DFT results

zinc-blende InAs (F-43m), Nb on In's site, charge +1, 1 unpaired electron by HSE06 (remark: from a small supercell, whose images affect the defect strongly) → distance from Nb to As (the 4 nearest As) 2.54 Å, stretching force constant between Nb and As (the 4 nearest As) 7.3 eV/Å²